r²SCAN ΔSCF on HSE06 geometries gives an Al atom (bonded to 3 N at 1.81 Å; 2.4 Å from the defect's centre; 6.0 Å into the Al0.25Ga0.75N from the interface at the N face (000-1) of GaN) at an N vacancy (charge +3; 6.1 Å into the Al0.25Ga0.75N from the interface at the Ga face (0001) of GaN) in a stack of coherently strained Al$_{0.25}$Ga$_{0.75}$N on GaN(0001) (remark: atoms' shifts narrowly missed their lab check; one small model of the interface; the alloy is an ordered stand-in; a final state kept from drawing electrons into an empty level; the frozen core made Al's shifts 12% off in test molecules) a ΔE$_{B}$(Al 2p) relative to the same atom in the defect-free system of 1.69 eV. HSE06 ΔSCF gives an Al atom (bonded to 5 O at 1.75 to 2.08 Å; bonded to the added O; 2.1 Å into the amorphous Al2O3 from the interface) at interstitial O (charge -2; 0.3 Å into the amorphous Al2O3 from the interface) in a stack of a-Al$_{2}$O$_{3}$-coated a-InGaZn$_{4}$O$_{7}$ (remark: atoms' shifts narrowly missed their lab check; one small model of the interface; includes a wider rearrangement of the stack; atoms move off their sites; the frozen core made Al's shifts 12% off in test molecules) an Al 2p binding energy shift relative to the average inside the defect-free amorphous Al$_{2}$O$_{3}$ of -0.54 eV. HSE06 ΔSCF gives an Al atom (bonded to 1 H at 1.65 Å and 3 O at 1.71 to 1.74 Å; bonded to the added H; 2.3 Å into the amorphous Al2O3 from the interface) at an O vacancy with added 2 H (charge +2; 3.0 Å into the amorphous Al2O3 from the interface) in a stack of a-Al$_{2}$O$_{3}$-coated a-SiO$_{2}$ (remark: atoms' shifts narrowly missed their lab check; one small model of the interface; the frozen core made Al's shifts 12% off in test molecules) an Al 2p binding energy shift relative to the average inside the defect-free amorphous Al$_{2}$O$_{3}$ of 0.49 eV.